DFT results

beta-silicon carbide, [001]–[110] shear strain: +1.8% by PET-OMAD-S (machine-learned potential) -> strain energy E$_{s}$ 2.324 meV per atom, shear stress component 4.006 GPa